V_O–H complex with a single H in low-density a-InGaZnO4 (density 5.24 g/cm³), mean over 4 sites with 1 In + 1 Ga + 1 Zn around the site by HSE06 (remark: a learned potential made the glass; not checked against measurements; the RPA puts such levels lower in energy; some of its traps are shallow in r2SCAN, and may ionise in a larger cell) → transition level below conduction band (+1/-1) -0.24 eV, transition level below conduction band (+1/-1, after any downhill hop at each charge) -0.48 eV
interstitial O2 molecule in a-InZnO with In:Zn = 5:1, site next to a void, relaxing at q = 0 to triplet O2 with no O–metal bonds by r2SCAN (remark: a learned potential made the glass; not checked against measurements, and a related check on crystals missed; one site in one model) → transition level below conduction band (0/-2) 0.31 eV
amorphous indium zinc oxide (1:2 In:Zn) with one O replaced by N, O site originally coordinated by two Zn at 2.02 and 2.04 Å and two In at 2.09 and 2.16 Å by r2SCAN (remark: a learned potential made the glass; not checked against measurements, and a related check on crystals missed; a single hole may be bound too weakly; one site in one model; in a larger cell the conduction band may take its electrons) → transition level below conduction band (0/-1) 0.26 eV, transition level above valence band (0/-1) 0.71 eV
N on O's site in amorphous In-Ga-Zn oxide (In:Ga:Zn = 1:1:2), at an O site originally bonded to Zn at 1.94 Å, Zn at 2.00 Å, In at 2.12 Å, Ga at 2.14 Å by HSE06 (relaxed in HSE06) (remark: a learned potential made the glass; not checked against measurements, and a related check on crystals missed; one site in one model) → transition level below conduction band (+1/0) 1.37 eV, transition level below conduction band (0/-1) 1.34 eV, transition level above valence band (+1/-1) 1.24 eV, transition level above valence band (+1/0) 1.23 eV, transition level above valence band (0/-1) 1.26 eV
a-In-Ga-O (In:Ga = 3:1) containing an O_i defect, peroxide-type site, coordination in charge state 0: O_a (Ga 1.90 Å, In 2.24 Å, In 2.45 Å), O_b (In 2.18 Å, In 2.28 Å) by HSE06 (relaxed in HSE06) (remark: a learned potential made the glass; not checked against measurements, and a related check on crystals missed; the RPA puts such levels lower in energy; one site in one model) → transition level below conduction band (0/-2) 0.61 eV
peroxide defect formed by hole self-trapping (charge state +2) in amorphous In-Ga-Zn-O (In:Ga:Zn = 2:3:1), on atoms within a few Å of an O site at the top of the valence band, originally bonded to Ga at 1.89 Å, Zn at 2.12 Å, In at 2.24 Å, In at 2.33 Å by r2SCAN (remark: a learned potential made the glass; not checked against measurements, and a related check on crystals missed; one site in one model; the holes would rather be in the valence band) → transition level below conduction band (+2/0) 1.82 eV, transition level above valence band (+2/0) -0.23 eV
amorphous gallium zinc oxide (5:1 Ga:Zn) with one O replaced by N, O site, first coordination shell in the undefected structure: 3 Ga at 1.83, 1.86, 1.93 Å by HSE06 (remark: a learned potential made the glass; not checked against measurements, and a related check on crystals missed; a single hole may be bound too weakly; one site in one model; includes a lasting rearrangement of the glass) → transition level below conduction band (0/-1) 1.37 eV, transition level above valence band (0/-1) 2.01 eV
single F-for-O substitution in an amorphous oxide with cation composition In:Ga:Zn = 1:4:1, site: O, original bonds: O–Ga 1.82 Å, O–Ga 1.83 Å, O–Zn 2.02 Å by HSE06 (relaxed in HSE06) (remark: a learned potential made the glass; not checked against measurements; one site in one model; the ion has left its site, so it's more like an interstitial near a neutral vacancy) → transition level below conduction band (+1/-1) -0.15 eV
amorphous indium gallium oxide (1:2 In:Ga) with one O replaced by Cl, parent site O, CN = 3: Ga (1.83 Å), In (2.06 Å), In (2.15 Å) by HSE06 (remark: a learned potential made the glass; not checked against measurements; one site in one model) → transition level below conduction band (+1/-1) -0.35 eV
interstitial O in amorphous Ga-Zn oxide (Ga:Zn = 1:5), mean over sites by r2SCAN (remark: a learned potential made the glass; not checked against measurements, and a related check on crystals missed; the RPA puts such levels lower in energy) → transition level below conduction band (0/-2) 0.92 eV
O_i defect in amorphous In-Ga-Zn oxide, cation ratio In:Ga:Zn = 2:1:3, at a site where it rests at charge 0 as a peroxide ion, with O bonded to In at 2.16 Å, In at 2.25 Å, In at 2.29 Å, and O bonded to Zn at 2.07 Å, Zn at 2.10 Å by HSE06 (remark: a learned potential made the glass; not checked against measurements, and a related check on crystals missed; a single hole may be bound too weakly; one site in one model; a lower form of another sort isn't counted) → transition level below conduction band (0/-1) 0.30 eV, transition level above valence band (0/-1) 1.93 eV
N on O's site in amorphous In-Ga-Zn oxide (In:Ga:Zn = 1:2:1), at an O site originally bonded to Zn at 1.87 Å, Zn at 1.91 Å, In at 1.99 Å by r2SCAN (remark: a learned potential made the glass; not checked against measurements, and a related check on crystals missed; the RPA puts such levels lower in energy; one site in one model; includes a lasting rearrangement of the glass) → transition level below conduction band (+1/-1) 0.69 eV
amorphous indium zinc oxide (1:1 In:Zn) with one O replaced by Cl, O site coordinated by two Zn (1.96, 2.22 Å) and two In (2.09, 2.14 Å) in the pristine host by DD-PBE0 (remark: a learned potential made the glass; not checked against measurements; one site in one model; includes a lasting rearrangement of the glass) → transition level below conduction band (+1/-1) -0.86 eV
interstitial O in amorphous In-Ga-Zn oxide (In:Ga:Zn = 3:2:1), at a site where it rests at charge 0 as a peroxide ion, with O bonded to In at 2.12 Å, In at 2.18 Å, and O bonded to In at 2.19 Å, In at 2.25 Å by HSE06 (relaxed in HSE06) (remark: a learned potential made the glass; not checked against measurements, and a related check on crystals missed; one site in one model; includes a lasting rearrangement of the glass) → transition level below conduction band (0/-1) 0.27 eV, transition level below conduction band (-1/-2) 1.00 eV, transition level above valence band (0/-1) 2.16 eV, transition level above valence band (-1/-2) 1.43 eV
single N-for-O substitution in an amorphous oxide with cation composition In:Ga:Zn = 2:2:1, site: O, original bonds: O–Ga 1.85 Å, O–Ga 1.86 Å, O–In 2.25 Å by HSE06 (relaxed in HSE06) (remark: a learned potential made the glass; not checked against measurements, and a related check on crystals missed; the RPA puts such levels lower in energy; one site in one model) → transition level below conduction band (+1/-1) 0.90 eV
C-on-B substitutional defect paired with a neighbouring H adatom in unsupported monolayer h-BN by rev-vdW-DF2 (remark: one charge is never the lowest in HSE06 (negative U); the conduction band edge is a weakly bound state; such values missed their lab check) → transition level below conduction band (+1/0) 5.47 eV